Simulation summary

Task: estimate the r²SCAN+rVV10 result for a CuZn (110)/ZrO2 (001) (baddeleyite type) stack.
Answer: interlayer distance at the interface 1.84 Å